| Formula | Symmetry | System | Method | Remark | Result |
|---|---|---|---|---|---|
| α-cristobalite SiO₂(101) slab with single (Q3) silanols at a coverage of 4.9 nm⁻² | - | N atom (in a molecule with no bond to the surface; bonded to 2 H and N; accepting an H bond from O) of intact adsorbed tBuNHNH2, coverage 0.61 per nm² | r²SCAN ΔSCF on r²SCAN+rVV10 geometries | not checked against measurements | core-level N 1s binding-energy shift (relative to N bonded to 2 H and N in gaseous tBuNHNH2) 0.75 eV; initial-state part of the N 1s shift (relative to N bonded to 2 H and N in gaseous tBuNHNH2) 1.71 eV; final-state (screening) part of the N 1s shift (relative to N bonded to 2 H and N in gaseous tBuNHNH2) -0.96 eV |
| SiO₂ layer on the (11̄00) surface of GaN | - | N atom (bonded to 3 Ga at 1.85 Å; 0.0 Å from the defect's centre; 0.8 Å into the GaN from the interface) at an N dangling bond (backed by three Ga) (charge -1; 0.8 Å into the GaN from the interface) in a stack | PBEsol ΔSCF on HSE06 geometries | atoms' shifts narrowly missed their lab check; one small model of the interface | ΔE_B(N 1s) with respect to the mean E_B inside the GaN without the defect -1.72 eV; initial-state contribution to the N 1s core-level shift relative to the mean line position inside defect-free GaN -1.89 eV; screening contribution to the N 1s core-level shift, referenced to the average inside the GaN without the defect 0.17 eV |
| hexagonal La2O3 | P-3m1 | N on O's site next to Zr on La's site, charge -2, on the O site with 6 La at 2.73 Å, atom: N with 1 Zr at 2.09 Å and 5 La at 2.69 to 3.25 Å, part of the defect | PBEsol ΔSCF on r²SCAN geometries | such values missed their lab check | N 1s binding energy minus that of nitrogen substituting for oxygen in charge state -1 0.15 eV |
| nitrided SiO₂/4H-SiC(112̄0) | - | N atom (bonded to 1 H at 1.03 Å and 3 Si at 1.88 to 1.90 Å; bonded to the added H; 0.8 Å into the 4H-SiC from the interface) at interstitial H (charge +1; at the interface) in a stack | HSE06 ΔSCF | atoms' shifts narrowly missed their lab check; one small model of the interface | N 1s core-level shift relative to the same atom in the defect-free structure 2.88 eV |
| adsorbate-free Al (111) facet | - | N atom (in C2H6N; bonded to 2 C, and to Al of the surface) of reacted Sn(NMe2)4 (split into C6H18N3Sn (on Al) and C2H6N (on Al)), coverage 0.91 per nm² | PBEsol ΔSCF on r²SCAN+rVV10 geometries | not checked against measurements; other products may be lower | vacuum-referenced N 1s binding-energy shift (using the adsorbate-free surface work function) relative to N bonded to 2 C and Sn in gaseous Sn(NMe2)4 -1.73 eV |
| Si₀.₅Ge₀.₅(100)-p(2×2) (clean, asymmetric-dimer model) | - | N atom (bonded to 2 C and Hf, and to Si of the surface) of intact adsorbed HfCp(NMe2)3, coverage 0.82 per nm² | PBEsol ΔSCF on r²SCAN+rVV10 geometries | not checked against measurements; one random arrangement of the alloy; partly dissociated, with a bond stretched by over 18%; at best metastable, as a reacted form is lower | N 1s core-level shift (CLS) vs. N bonded to 2 C and Hf in gas-phase CpHf(NMe2)3, averaged over 3 such atoms 1.03 eV |
| bare amorphous Al2O3 | - | N atom (bonded to H and 2 C, and to Al of the surface) of intact adsorbed HNMe2, coverage 0.90 per nm² | PBEsol ΔSCF on r²SCAN+rVV10 geometries | not checked against measurements; one small patch, and a learned potential made the glass | N 1s core-level shift with respect to N with H and 2 C neighbors in free HNMe2 1.89 eV |
| SiO₂/Si₃N₄ | - | N atom (bonded to 3 Si at 1.70 to 1.71 Å; 3.3 Å from the defect's centre; 5.6 Å into the amorphous Si3N4 from the other interface) at a Si dangling bond (backed by three N) (charge -1; 6.9 Å into the amorphous Si3N4 from the interface) in a stack | HSE06 ΔSCF | atoms' shifts narrowly missed their lab check; one small model of the interface | N 1s core-level shift relative to the same atom in the defect-free structure -0.64 eV |
| clean monoclinic HfO₂(1̄11) slab | - | N atom (in C4H12HfN2; bonded to 2 C and Hf, and to Hf of the surface) of the adsorbed product of the step Hf(NMe2)3* → Hf(NMe2)2* + NMe2* (earlier: Hf(NMe2)4 dissociates at its bond to NMe2), coverage 0.76 per nm² | HSE06 ΔSCF on r²SCAN+rVV10 geometries | not checked against measurements; the product may have lower forms | N 1s BE shift from N attached to 2 C and one Hf in TDMAHf vapor 0.29 eV |
| Si3N4 on Si(001) | - | N atom (bonded to 1 H at 1.01 Å and 2 Si at 1.72 to 1.73 Å; bonded to the added H; 0.4 Å into the amorphous Si3N4 from the interface) at interstitial H (charge 0; spin moment 1 μB; 0.3 Å into the Si from the interface) in a stack | HSE06 ΔSCF | atoms' shifts narrowly missed their lab check; one small model of the interface; the mean of any spin-split line; the H stays a proton, with its electrons on the stack's own atoms | N 1s core-level shift relative to the same atom in the defect-free structure 0.20 eV |
| hydroxylated SnO₂(110) surface of rutile carrying 4.7 terminal plus 4.7 bridging OH per nm² | - | N atom (in H3N2; bonded to H and N, and to Sn of the surface; accepting 2 H bonds from O) of the adsorbed product of the step OH* + N2H4 → NHNH2* + H2O, coverage 0.78 per nm² | r²SCAN ΔSCF on r²SCAN+rVV10 geometries | not checked against measurements; the product may have lower forms | N 1s XPS chemical shift referenced to the N atom bonded to N and 2 H in the free N₂H₄ molecule -1.88 eV; ΔBE_initial-state(N 1s) vs. N bonded to 2 H and N in N₂H₄(g) 0.71 eV; core-hole screening contribution to the N 1s binding energy shift with respect to N bound to 2 H and another N in gaseous N₂H₄ -2.59 eV |
| GaN (gallium nitride) | - | beryllium–fluorine defect pair (Be_Ga–Fᵢ), charge 0, atom: N with 1 F at 1.54 Å and 3 Ga at 1.94 to 2.00 Å, 1.5 Å from the defect | HSE06 ΔSCF on r²SCAN geometries | such values missed their lab check | binding-energy shift of the N 1s photoemission peak from its position in the defect-free material 2.35 eV |
| GaAs (gallium arsenide) | - | magnesium–nitrogen defect pair (MgGa–NAs), charge -1, atom: N with 3 Ga at 2.02 Å and 1 Mg at 2.12 Å, part of the defect | PBEsol ΔSCF on r²SCAN geometries | such values missed their lab check; one k-point can split like atoms by about 0.3 eV | N 1s binding energy minus that of nitrogen substituting for arsenic in charge state 0 -0.63 eV |